First-principles data

| formula | space group | case | theory | result | expt. |
|---|---|---|---|---|---|
| tetragonal NbOs$_2$Ir | P4/mmm | - | DFT-r2SCAN | ρ$_{calc}$ 18.60 g/cm3; cohesion energy 7.75 eV per atom; DOS at the Fermi level 0.81 per eV per atom | - |
| monoclinic Fe$_5$CrO$_8$ | C2/m | - | r2SCAN+U | ρ$_{calc}$ 5.11 g/cm3; decomposition energy (negative if stable) 5 meV/atom | - |
| tetragonal LaMnFeS$_4$ | P4/nbm | - | DFT-r2SCAN | ρ$_{calc}$ 3.98 g/cm3; decomposition energy (negative if stable) 10 meV/atom; cohesion energy 4.79 eV per atom | - |
| orthorhombic Cs$_2$NaVS$_4$ | Fddd | - | DFT-PBE | ρ$_{calc}$ 2.73 g/cm3; decomposition energy (negative if stable) 6 meV/atom; cohesion energy 3.69 eV per atom | - |
| tetragonal CoCO$_2$Br$_2$ | I$\bar{4}$2d | - | r2SCAN+rVV10 | ρ$_{calc}$ 3.24 g/cm3; decomposition energy (negative if stable) 96 meV/atom; cohesion energy 4.47 eV per atom | - |
| Cs2CuAlBr6 | C2 | - | DFT-PBE | ρ$_{calc}$ 2.90 g/cm3; decomposition energy (negative if stable) 9 meV/atom; cohesion energy 2.96 eV per atom | - |
| monoclinic Lu$_2$O$_3$ | C2/m | - | DFT-r2SCAN | ρ$_{calc}$ 10.28 g/cm3; decomposition energy (negative if stable) 43 meV/atom; cohesion energy 7.25 eV per atom | Lu2O3 (Ia-3): density 9.41 g/cm³ |
| triclinic NaHP$_2$O$_6$ | P$\bar{1}$ | - | DFT-PBE | ρ$_{calc}$ 1.99 g/cm3; decomposition energy (negative if stable) -3 meV/atom; cohesion energy 4.89 eV per atom | - |
| monoclinic SrTa$_2$O$_6$ | C2/c | nonmagnetic calculation | DFT-PBE | ρ$_{calc}$ 7.39 g/cm3; cohesion energy 7.07 eV per atom | - |
| orthorhombic CrSbS$_3$ | Pnma | - | DFT-r2SCAN | ρ$_{calc}$ 4.29 g/cm3; decomposition energy (negative if stable) -19 meV/atom; cohesion energy 3.67 eV per atom | - |
| ZrNbOs2 | Fm-3m | - | DFT-r2SCAN | ρ$_{calc}$ 14.04 g/cm3; decomposition energy (negative if stable) 72 meV/atom; cohesion energy 7.46 eV per atom; DOS at the Fermi level 0.74 per eV per atom | - |
| SbAsTe2I2 | Cm | - | r2SCAN+rVV10 | ρ$_{calc}$ 5.57 g/cm3; decomposition energy (negative if stable) 9 meV/atom; cohesion energy 2.48 eV per atom | - |